DFT results

| crystal | symmetry | case | theory | remark | result |
|---|---|---|---|---|---|
| IrAl | Pm-3m | K on Ir's site | optB86b-vdW on r2SCAN geometries | not checked against measurements | solution energy of K relative to bulk K and bulk Ir 5.91 eV |
| HfC | Fm-3m | interstitial Cl, most stable site, Cl taken from HCl with release of H2 | r2SCAN+rVV10 on rescaled r2SCAN geometries | not checked against measurements | E$_{sol}$ (no ZPE) 5.05 eV; dissolution energy with r2SCAN zero-point correction 5.06 eV |
| orthorhombic iridium monosilicide (IrSi) | Pnma, no. 62 | F bound to the Si vacancy, F neighboring 4 Ir, incl. Si vacancy formation, μ_F from HF with H$_{2}$ as product, μ_Si from pure Si | r2SCAN+rVV10 on rescaled r2SCAN geometries | not checked against measurements | E$_{sol}$ (no ZPE) 4.63 eV; dissolution energy with r2SCAN zero-point correction 4.55 eV |
| hexagonal vanadium aluminium carbide (V$_{2}$AlC) | P6$_{3}$/mmc, no. 194 | Pt$_\text{Al}$ defect | RPBE on r2SCAN geometries | not checked against measurements | solution energy of Pt relative to bulk Pt and bulk Al -0.46 eV |
| hexagonal tungsten monocarbide (WC) | P$\bar{6}$m2, no. 187 | In$_\text{W}$ defect | r2SCAN | not checked against measurements | solution energy of In relative to bulk In and bulk W 5.90 eV |
| hexagonal Ta$_{5}$N$_{6}$ | P6$_{3}$/mcm, no. 193 | vanadium on the Ta site, most stable of the symmetry-inequivalent sites | r2SCAN | not checked against measurements; the ideal crystal is unstable in this method | solution energy of V relative to bulk V and bulk Ta -0.98 eV |
| hexagonal tantalum(III) nitride (TaN) | P$\bar{6}$2m, no. 189 | Si$_\text{Ta}$ defect, most favorable crystallographically distinct site, rich conditions limited only by the pure elements or spontaneous vacancies, no other intermetallics or compounds included | RPBE on r2SCAN geometries | not checked against measurements; may not be converged with the cell's size | Si impurity formation energy in the Ta-rich limit, referenced to bulk Si 2.63 eV; Si impurity formation energy in the N-rich limit, referenced to bulk Si 0.66 eV |
| Ti2CN | I41/amd | interstitial Re, an ordered alloy | optB86b-vdW on r2SCAN geometries | not checked against measurements | dissolution energy of Re, referenced to bulk Re 9.92 eV |
| InGaZnO$_{4}$ (amorphous) | - | one Kr atom, lowest-energy solute site in one amorphous cell, centred 1.2 Å from the nearest atom of the solute-free host, minimum solute–host separation r(Kr–O) = 2.70 Å | rev-vdW-DF2 on r2SCAN+rVV10 geometries | not checked against measurements; a learned potential made the glass; bonds of the glass change | binding energy of the dissolved species in the host (free gas as zero, negative if bound) 2.15 eV |
| an extra Ir atom in amorphous AlN | - | charge +1, Fermi level at mid-gap, mean over cells' lowest sites | HSE06 on r2SCAN geometries | not checked against measurements; a learned potential made the glass; the glass settled further in some cells | solution energy relative to a free Ir atom -4.01 eV |
| hexagonal zirconium boride (ZrB$_{2}$) | P6/mmm, no. 191 | Pd$_\text{B}$ defect, element-rich limits at μ$_{i}$ = μ$_{i}$(pure element) or where a vacancy formation energy reaches zero, other compounds neglected | PBEsol on r2SCAN geometries | not checked against measurements; may not be converged with the cell's size | Pd impurity formation energy in the Zr-rich limit, referenced to bulk Pd 2.36 eV; Pd impurity formation energy in the B-rich limit, referenced to bulk Pd 3.98 eV |
| Re | P63/mmc | Bi on Re's site | r2SCAN | not checked against measurements | dissolution energy of Bi, referenced to bulk Bi 3.16 eV |
| tetragonal Nb$_{4}$N$_{3}$ | I4/mmm, no. 139 | Ga$_\text{i}$ defect | r2SCAN | not checked against measurements | dissolution energy of Ga, referenced to bulk Ga 3.89 eV |
| cubic gold (Au) | Fm$\bar{3}$m, no. 225 | B$_\text{i}$ defect, minimum-energy position, CN = 6 (B–Au), via dissociation of B$_{2}$H$_{6}$ into dissolved B and free H$_{2}$ | PBEsol on rescaled r2SCAN geometries | the same calculation in r2SCAN missed its lab check on heats of solution | E$_{sol}$ (no ZPE) 1.65 eV; dissolution energy with r2SCAN zero-point correction 1.30 eV |
| orthorhombic zirconium disilicide (ZrSi$_{2}$) | Cmcm, no. 63 | Ir$_\text{i}$ defect | PBEsol on r2SCAN geometries | not checked against measurements | dissolution energy of Ir, referenced to bulk Ir -0.85 eV |
| NbSi2 | P6222 | Ca on Si's site, rich limits set by the pure elements or spontaneous vacancies, ignoring other compounds | r2SCAN | not checked against measurements | Ca impurity formation energy in the Nb-rich limit, referenced to bulk Ca 2.56 eV; Ca impurity formation energy in the Si-rich limit, referenced to bulk Ca 3.36 eV |
| cubic trimolybdenum silicide (Mo$_{3}$Si) | Pm$\bar{3}$n, no. 223 | Pd$_\text{Mo}$ defect | RPBE on r2SCAN geometries | not checked against measurements | solution energy of Pd relative to bulk Pd and bulk Mo 1.37 eV |
| cubic ruthenium monosilicide (RuSi) | Pm$\bar{3}$m, no. 221 | Os$_\text{Si}$ defect | optB86b-vdW on r2SCAN geometries | not checked against measurements; may not be converged with the cell's size | solution energy of Os relative to bulk Os and bulk Si 3.97 eV |
| W | Pm-3n | interstitial Br, most stable site, Br next to 5 W, Br taken from HBr with release of H2 | r2SCAN+rVV10 on rescaled r2SCAN geometries | not checked against measurements | E$_{sol}$ (no ZPE) 9.61 eV; dissolution energy with r2SCAN zero-point correction 9.63 eV |
| excess Ag atom in non-crystalline Si$_{2}$N$_{2}$O | - | total charge +1, E$_{F}$ halfway between the band edges, sample mean over cells with the metal at each cell's lowest-energy site | r2SCAN+rVV10 on r2SCAN geometries | not checked against measurements; a learned potential made the glass; the guest binds to a flaw of the glass in some cells | E$_{sol}$ (ref. bulk Ag) 1.51 eV; solution energy relative to a free Ag atom -1.66 eV |
| CaMgSi$_{2}$O$_{6}$ (amorphous) | - | one H2 molecule, lowest-energy solute site in one amorphous cell, centred 2.4 Å from the nearest atom of the solute-free host, minimum solute–host separation r(H–O) = 2.18 Å | PBE0-D3(BJ) on r2SCAN+rVV10 geometries | not checked against measurements; a learned potential made the glass | binding energy of the dissolved species in the host (free gas as zero, negative if bound) -0.05 eV |
| cubic ScAl | Pm$\bar{3}$m, no. 221 | Zr$_\text{Al}$ defect | RPBE on r2SCAN geometries | not checked against measurements | solution energy of Zr relative to bulk Zr and bulk Al 0.55 eV |
| cubic trinickel silicide (Ni$_{3}$Si) | Pm$\bar{3}$m, no. 221 | Cu$_\text{Ni}$ defect, element-rich limits at μ$_{i}$ = μ$_{i}$(pure element) or where a vacancy formation energy reaches zero, other compounds neglected | PBEsol on r2SCAN geometries | not checked against measurements | Cu impurity formation energy in the Ni-rich limit, referenced to bulk Cu 0.44 eV; Cu impurity formation energy in the Si-rich limit, referenced to bulk Cu -0.27 eV |
| RhSi | Pnma | K on Si's site, rich limits set by the pure elements or spontaneous vacancies, ignoring other compounds | r2SCAN | not checked against measurements | K impurity formation energy in the Rh-rich limit, referenced to bulk K 3.86 eV; K impurity formation energy in the Si-rich limit, referenced to bulk K 5.56 eV |
| an extra Ru atom in amorphous As2Se3 | - | charge 0, mean over cells' lowest sites | PBEsol on r2SCAN geometries | not checked against measurements; a learned potential made the glass; charge or spin leaves the guest in some cells; the guest binds to a flaw of the glass in some cells; this method may prefer other sites | E$_{sol}$ (ref. bulk Ru) -0.29 eV; solution energy relative to a free Ru atom -8.06 eV |
| Sc$_{2}$O$_{3}$ (amorphous) | - | one Ne atom, lowest-energy solute site in one amorphous cell, centred 2.47 Å from the nearest atom of the solute-free host, minimum solute–host separation r(Ne–O) = 2.54 Å | r2SCAN+rVV10 | not checked against measurements; a learned potential made the glass | binding energy of the dissolved species in the host (free gas as zero, negative if bound) 0.34 eV; vibrational zero-point contribution to the solution energy E$_{sol}$ 0.03 eV |
| excess Co atom in non-crystalline Al$_{2}$SiO$_{5}$ | - | total charge +2, E$_{F}$ halfway between the band edges, sample mean over cells with the metal at each cell's lowest-energy site | DD-PBE0 on r2SCAN geometries | not checked against measurements; a learned potential made the glass | solution energy relative to a free Co atom -3.74 eV |
| amorphous TiSi2O6 | - | one Xe atom, at one cell's lowest site, centred 3.24 Å from the nearest atom of the undisturbed glass, closest contact Xe to O 3.39 Å | rev-vdW-DF2 on r2SCAN+rVV10 geometries | not checked against measurements; a learned potential made the glass; bonds of the glass change | binding energy of the dissolved species in the host (free gas as zero, negative if bound) -0.28 eV |
| an extra Ti atom in organosilicate glass (SiCOH) with CH2 as a quarter of its bridges | - | charge +3, Fermi level at mid-gap, mean over cells' lowest sites | HSE06 on r2SCAN geometries | not checked against measurements; the glass is a bond-switching model | solution energy relative to a free Ti atom 0.86 eV |
| W2C | P-31m | interstitial Sn | r2SCAN | not checked against measurements; a lower, disordered structure isn't counted | dissolution energy of Sn, referenced to bulk Sn 8.26 eV |
| cubic niobium(IV) carbide (NbC) | Fm$\bar{3}$m, no. 225 | Au$_\text{Nb}$ defect, element-rich limits at μ$_{i}$ = μ$_{i}$(pure element) or where a vacancy formation energy reaches zero, other compounds neglected | r2SCAN | not checked against measurements | Au impurity formation energy in the Nb-rich limit, referenced to bulk Au 5.50 eV; Au impurity formation energy in the C-rich limit, referenced to bulk Au 5.43 eV |
| NbN | P-6m2 | Rh on N's site, rich limits set by the pure elements or spontaneous vacancies, ignoring other compounds | optB86b-vdW on r2SCAN geometries | not checked against measurements | Rh impurity formation energy in the Nb-rich limit, referenced to bulk Rh 6.10 eV; Rh impurity formation energy in the N-rich limit, referenced to bulk Rh 8.77 eV |